Calculated properties

Calculations on In2SeS in P-3m1 with optB86b-vdW yield a computed energy gap of 0.51 eV.
Calculations on rutile tin(IV) oxide in P4_2/mnm, no. 136 with HSE06@PBE yield a computed energy gap of 2.76 eV. When SnO2 (P42/mnm) is measured, the band gap is 3.6 eV (tetragonal).
Calculations on InAl4Sb5 in Cm with B3LYP yield a computed energy gap of 1.93 eV.
With PBEsol0, we obtain for Na4SiGeS6 in Cm, no. 8 a computed energy gap of 4.07 eV.
With PBEsol, we obtain for the (010) surface of SnSi3CGe3 in Cm (7.7 Å film) a computed energy gap of 0.00 eV.
With PBE, we obtain for LuYIr6BC3 in P-6m2, no. 187 a computed energy gap of 0.00 eV.
Calculations on K3NaTeSO8 in P3m1, no. 156 with HSE03 yield a computed energy gap of 4.13 eV.
With HSEsol, we obtain for ordered AlP0.5As0.5(11-20) surface in P3m1, no. 156 (d_slab = 6.0 Å) a computed energy gap of 1.75 eV.
Calculations on an atomically thin sheet of Mo4Se3STe4 with PBE0@PBE yield a computed energy gap of 2.48 eV.
With HSE03, we obtain for zinc-blende InAs in F-43m a computed energy gap of 0.00 eV. Experimentally, it has a band gap of 0.35 eV (bulk).
With LAK, we obtain for ordered SrSe0.25S0.75 in Pm-3m, no. 221 a computed energy gap of 3.07 eV.
With r²SCAN+D3(BJ), we obtain for the (110) surface of BeSnP2 in I-42d (5.7 Å film) a computed energy gap of 0.35 eV.
With HSE06, we obtain for zinc-blende ZnSe(110) surface (d_slab = 10.1 Å) a computed energy gap of 2.76 eV. When ZnSe (F-43m) is measured, the band gap is 2.7 eV (p-type).
With PBE, we obtain for Ge3STe2(010) surface in Cm, no. 8 (d_slab = 4.0 Å) a computed energy gap of 0.79 eV.
With PBE, we obtain for zinc-blende Si0.5Ge0.5(110) surface (slab thickness 9.8 Å, H-passivated) a computed energy gap of 1.14 eV. Measurements on Si0.5Ge0.5 (alloy, amorphous) find an optical gap of 1.43 eV (film, hydrogenated a-Si,Ge:H, about 50 at.% Ge, magnetron sputtered, Tauc plot).
Calculations on Cd3SSeTe(010) surface in Cm, no. 8 (d_slab = 8.8 Å) with PBE yield a computed energy gap of 1.46 eV.